First-principles data

Crystal  Space group  System  Method  Remark  Result  measured
Cd$_{2}$STe  P$\bar{4}$m2  -  PBE+D3  -  C33 56.35 GPa; C44 16.18 GPa; VRH Poisson's ratio 0.375; longitudinal sound velocity v$_{l}$ (polycrystalline) 3.484 km s⁻¹; transverse elastic wave velocity in the polycrystal 1.558 km s⁻¹; Debye temperature from elastic wave velocities 168.9 K  -
4H-silicon  -  -  DFT (r2SCAN)  -  C33 219.3 GPa; C44 57.72 GPa; VRH Poisson's ratio 0.216; estimated Vickers hardness (empirical correlation) 10.32 GPa; longitudinal sound velocity v$_{l}$ (polycrystalline) 9.020 km s⁻¹; transverse elastic wave velocity in the polycrystal 5.429 km s⁻¹  Si (Fd-3m): Poisson's ratio 0.28 (298 K), Knoop hardness 1100 kgf/mm² (298 K), longitudinal speed of sound 8.97 km/s, transverse speed of sound 5420 m/s (average value)
scandium aluminum nitride (ScAlN$_{2}$)  P3m1  -  DFT-PBE  -  C33 196.5 GPa; C44 67.29 GPa; VRH Poisson's ratio 0.318; longitudinal sound velocity v$_{l}$ (polycrystalline) 8.599 km s⁻¹; transverse elastic wave velocity in the polycrystal 4.442 km s⁻¹; Debye temperature from elastic wave velocities 636.5 K  -
InBNAs  P$\bar{6}$m2  -  PBE+D3(BJ)  -  C33 21.11 GPa; C44 1.40 GPa  -
wurtzite CuI  P63mc  -  PBE+D3(BJ)  -  C33 81.22 GPa; C44 11.26 GPa; VRH Poisson's ratio 0.365; longitudinal sound velocity v$_{l}$ (polycrystalline) 3.323 km s⁻¹; transverse elastic wave velocity in the polycrystal 1.531 km s⁻¹; Debye temperature from elastic wave velocities 171.3 K  CuI (zincblende, F-43m): longitudinal speed of sound 2.797 km/s (single crystal, 300 K, Hill average of single-crystal constants, ultrasonic pulse), Debye temperature 181 K
S  P3221  -  DFT (r2SCAN)  doubtful: it relaxed to a cell whose proportions differ from the given one's by over 8%  C33 121.0 GPa; C44 4.31 GPa; VRH Poisson's ratio 0.272  S (amorphous, glassy): Poisson's ratio 0.379 (273 K)
bismuth ruthenium oxide (BiRuO$_{3}$)  R3c  -  DFT-PBE  -  C33 156.6 GPa; C44 76.89 GPa; VRH Poisson's ratio 0.338; longitudinal sound velocity v$_{l}$ (polycrystalline) 4.848 km s⁻¹; transverse elastic wave velocity in the polycrystal 2.400 km s⁻¹; Debye temperature from elastic wave velocities 345.6 K  -
yttrium indium nitride (Y$_{3}$InN$_{4}$)  I4/mmm  -  DFT-PBEsol  -  C33 297.3 GPa; C44 113.7 GPa; VRH Poisson's ratio 0.230; longitudinal sound velocity v$_{l}$ (polycrystalline) 6.964 km s⁻¹; transverse elastic wave velocity in the polycrystal 4.125 km s⁻¹; Debye temperature from elastic wave velocities 565.0 K  -
indium gallium phosphide (In$_{4}$GaP$_{5}$)  I$\bar{4}$m2  -  DFT-PBE  -  C33 93.50 GPa; C44 44.03 GPa; VRH Poisson's ratio 0.269; estimated Vickers hardness (empirical correlation) 5.117 GPa; longitudinal sound velocity v$_{l}$ (polycrystalline) 4.888 km s⁻¹; transverse elastic wave velocity in the polycrystal 2.747 km s⁻¹  -
niobium phosphide (NbP)  P6$_{3}$/mmc  -  DFT-PBEsol  -  C33 404.1 GPa; C44 225.3 GPa; VRH Poisson's ratio 0.257; longitudinal sound velocity v$_{l}$ (polycrystalline) 7.294 km s⁻¹; transverse elastic wave velocity in the polycrystal 4.173 km s⁻¹; Debye temperature from elastic wave velocities 553.5 K  -
Ba4Bi2O  I4/mmm  -  DFT (LDA)  -  C33 70.31 GPa; C44 15.96 GPa  -
Th-Al compound Th$_{2}$Al  I4/mcm  -  DFT-PBEsol  -  C33 85.00 GPa; C44 42.21 GPa; VRH Poisson's ratio 0.325; longitudinal sound velocity v$_{l}$ (polycrystalline) 3.327 km s⁻¹; transverse elastic wave velocity in the polycrystal 1.694 km s⁻¹; Debye temperature from elastic wave velocities 188.3 K  -
niobium tungsten molybdenum sulfide (NbW$_{2}$MoS$_{8}$)  P3m1  -  GFN1-xTB (tight binding)  -  C33 88.56 GPa; C44 2.80 GPa  -
InYN2  R3m  -  DFT-PBEsol  -  C33 201.6 GPa; C44 23.55 GPa; VRH Poisson's ratio 0.369; longitudinal sound velocity v$_{l}$ (polycrystalline) 5.410 km s⁻¹; transverse elastic wave velocity in the polycrystal 2.462 km s⁻¹; Debye temperature from elastic wave velocities 323.4 K  -
cadmium zinc selenide (CdZn$_{3}$Se$_{4}$)  P3m1  -  DFT-PBEsol  -  C33 116.5 GPa; C44 19.55 GPa; VRH Poisson's ratio 0.328; longitudinal sound velocity v$_{l}$ (polycrystalline) 4.103 km s⁻¹; transverse elastic wave velocity in the polycrystal 2.076 km s⁻¹; Debye temperature from elastic wave velocities 241.1 K  -
Ca-Pd compound CaPd$_{5}$  P6/mmm  -  DFT (r2SCAN)  -  C33 241.9 GPa; C44 53.36 GPa; VRH Poisson's ratio 0.317; longitudinal sound velocity v$_{l}$ (polycrystalline) 4.758 km s⁻¹; transverse elastic wave velocity in the polycrystal 2.462 km s⁻¹; Debye temperature from elastic wave velocities 313.7 K  -
tantalum tin selenide (TaSnSe$_{4}$)  P$\bar{3}$m1  -  PBE+D3(BJ)  -  C33 47.43 GPa; C44 14.16 GPa; VRH Poisson's ratio 0.239  -
WMoSe4  P-6m2  -  r2SCAN+rVV10  -  C33 47.33 GPa; C44 15.74 GPa; VRH Poisson's ratio 0.211  -
Zn$_{2}$SSe  P$\bar{4}$m2  -  DFT-PBE  -  C33 87.94 GPa; C44 40.66 GPa; VRH Poisson's ratio 0.296; longitudinal sound velocity v$_{l}$ (polycrystalline) 4.750 km s⁻¹; transverse elastic wave velocity in the polycrystal 2.556 km s⁻¹; Debye temperature from elastic wave velocities 303.9 K  -
scandium yttrium oxide (ScYO$_{3}$)  R$\bar{3}$  in the ScInO$_{3}$ lattice  DFT (LDA)  -  C33 248.3 GPa; C44 75.76 GPa; VRH Poisson's ratio 0.350; longitudinal sound velocity v$_{l}$ (polycrystalline) 7.749 km s⁻¹; transverse elastic wave velocity in the polycrystal 3.718 km s⁻¹; Debye temperature from elastic wave velocities 547.0 K  -
scandium indium nitride (ScInN$_{2}$)  P4/mmm  -  DFT (LDA)  -  C33 335.4 GPa; C44 133.0 GPa; VRH Poisson's ratio 0.247; longitudinal sound velocity v$_{l}$ (polycrystalline) 7.517 km s⁻¹; transverse elastic wave velocity in the polycrystal 4.359 km s⁻¹; Debye temperature from elastic wave velocities 634.5 K  -
Pt-Pd compound PtPd  P4/mmm  in the PtAu lattice  DFT-PBE  -  C33 155.6 GPa; C44 35.14 GPa  -
SiC3  P-4m2  -  rev-vdW-DF2  -  C33 663.2 GPa; C44 307.3 GPa; VRH Poisson's ratio 0.136; estimated Vickers hardness (empirical correlation) 40.15 GPa; longitudinal sound velocity v$_{l}$ (polycrystalline) 13.82 km s⁻¹; transverse elastic wave velocity in the polycrystal 8.972 km s⁻¹  -
wurtzite indium phosphide  -  -  DFT-PBE  -  C33 121.8 GPa; C44 26.17 GPa; VRH Poisson's ratio 0.280; estimated Vickers hardness (empirical correlation) 4.731 GPa; longitudinal sound velocity v$_{l}$ (polycrystalline) 4.715 km s⁻¹; transverse elastic wave velocity in the polycrystal 2.608 km s⁻¹  InP (F-43m): Poisson's ratio 0.36; InP (zincblende, F-43m): hardness 520 kgf/mm², longitudinal speed of sound 5.13 km/s (300 K), transverse speed of sound 3.1 km/s (300 K)